Calculated properties

formula  symmetry  functional  remark  refraction index  n_max − n_min
rhombohedral PrAlO₃  R3̄c, No. 167  DFT-LDA  of the electrons alone, at long wavelengths  2.16  0.0223